crystal, symmetry, case, theory, remark, result
ordered In₀.₂₅Al₀.₇₅As₀.₇₅Sb₀.₂₅, No. 160, "(112̄0) face, 8.4 Å thick film", SCAN+rVV10, -, EA 4.09 eV
Mg4TiPt5, P4/mmm, -, PET-OMAD-S (machine-learned potential), -, atomic volume 15.3 Å³/atom
L12 VCo₃, -, "Pb_Co defect, 1/24 substitution", r2SCAN+SOC, -, average DOS within approximately ±0.4 eV of the Fermi level 0.819 states/eV per atom
LaIr₄Ge₆, No. 121, "(001) face, 13.4 Å thick film", r2SCAN+SOC, -, workfunction 4.87 eV
Zr₃NbN₃, No. 63, "(001) face, 11.5 Å thick film", r²SCAN, -, average distance from each atom to its closest neighbor 2.195 Å; film thickness (nucleus to nucleus) 9.401 Å; min. internuclear distance 2.120 Å
Mg₄La₃, No. 139, "(001) face, 16.5 Å thick film", GGA-PBEsol, -, computed VBM–CBM gap 0.00 eV
aluminate sodalite Cd₄Al₆O₁₂S, -, "neutral V_Al defect, 46 atoms per supercell", DD-r2SCANH, -, computed occupied-unoccupied gap 2.733 eV; total spin moment m_s of the cell 3 μB; largest single-site spin moment (m_max) 0.621 μB
Zr₂Ti₂CrN₅, No. 107, "(110) face, 8.7 Å thick film", PBEsol+DMFT, not the ground state, maximum PM-phase persistent d-shell moment 3.848 μB; largest instantaneous d-shell magnetic moment 3.980 μB
SrScAs, No. 129, -, HSE, -, average DOS within approximately ±0.2 eV of the Fermi level 0.504 states/eV per atom
CsRbMnI6, F-43m, -, PET-OMat-S (machine-learned potential), -, formation energy -1.00 eV atom⁻¹
ordered WS₀.₅Se₀.₅Te, No. 156, "Bi_Se defect, 1/4 substitution", r2SCAN+rVV10, -, ΔE_sub 2.44 eV
Ca₅InGa₂, No. 69, -, mBEEF, -, average DOS within approximately ±0.4 eV of the Fermi level 0.745 states/eV per atom